DFT results

r²SCAN+rVV10 run on C8H20O4P2Se5 [P-1] finished: mean Bader charge (C) = 0.20 e, mean Bader charge (H) = 0.04 e, mean Bader charge (P) = 2.08 e, mean Bader charge (O) = -1.36 e, mean Bader charge (Se) = -0.22 e
r²SCAN run on κ-Hf9W4S finished: mean Bader charge (Hf) = 0.87 e, mean Bader charge (W) = -1.53 e, mean Bader charge (S) = -1.73 e
r²SCAN run on Cl8 In1 Li5 [F-43m] finished: mean Bader charge (Li) = 0.91 e, mean Bader charge (In) = 1.72 e, mean Bader charge (Cl) = -0.78 e
r²SCAN+rVV10 run on BaSrOSe [Pca21] finished: mean Bader charge (Ba) = 1.47 e, mean Bader charge (Sr) = 1.50 e, mean Bader charge (O) = -1.51 e, mean Bader charge (Se) = -1.46 e
r²SCAN run on As2 K2 O8 Zr1 [P-3] finished: mean Bader charge (K) = 0.89 e, mean Bader charge (Zr) = 2.79 e, mean Bader charge (As) = 2.84 e, mean Bader charge (O) = -1.28 e
r²SCAN+rVV10 run on Br1 Li1 O2 Te1 [P2_1/m] finished: mean Bader charge (Li) = 0.91 e, mean Bader charge (Te) = 2.30 e, mean Bader charge (Br) = -0.65 e, mean Bader charge (O) = -1.28 e
r²SCAN run on CmCd3P3 [P6_3/mmc] finished: mean Bader charge (Cm) = 1.66 e, mean Bader charge (Cd) = 0.62 e, mean Bader charge (P) = -1.17 e
r²SCAN run on Au1 Cu2 Pd1 [P4/mmm] finished: mean Bader charge (Pd) = -0.21 e, mean Bader charge (Cu) = 0.31 e, mean Bader charge (Au) = -0.41 e
r²SCAN+rVV10 run on Sr2 Te3 Y1 [C2/m] finished: mean Bader charge (Sr) = 1.42 e, mean Bader charge (Y) = 1.75 e, mean Bader charge (Te) = -1.53 e
r²SCAN+rVV10 run on C10H12IN3O6S [P21/m] finished: mean Bader charge (C) = 0.34 e, mean Bader charge (H) = 0.42 e, mean Bader charge (O) = -1.34 e, mean Bader charge (N) = -1.35 e, mean Bader charge (S) = 3.44 e, mean Bader charge (I) = 0.17 e
r²SCAN+rVV10 run on C6H2Cl4 [P2_1/c] finished: mean Bader charge (C) = 0.09 e, mean Bader charge (H) = 0.13 e, mean Bader charge (Cl) = -0.20 e
r²SCAN run on Rb2ThUN4 [P2/m] finished: mean Bader charge (Rb) = 0.76 e, mean Bader charge (Th) = 2.38 e, mean Bader charge (U) = 2.47 e, mean Bader charge (N) = -1.59 e
r²SCAN+U+rVV10 run on Cr2 O5 [Cmcm] finished: mean Bader charge (Cr) = 2.14 e, mean Bader charge (O) = -0.86 e
r²SCAN run on ε-In2S3 finished: mean Bader charge (In) = 1.46 e, mean Bader charge (S) = -0.97 e
r²SCAN+rVV10 run on Ra2 Se1 Te1 [R-3m] finished: mean Bader charge (Ra) = 1.46 e, mean Bader charge (Te) = -1.43 e, mean Bader charge (Se) = -1.48 e
r²SCAN run on Ba2Cu2PuS5 [C2/m] finished: mean Bader charge (Ba) = 1.49 e, mean Bader charge (Cu) = 0.48 e, mean Bader charge (Pu) = 1.88 e, mean Bader charge (S) = -1.16 e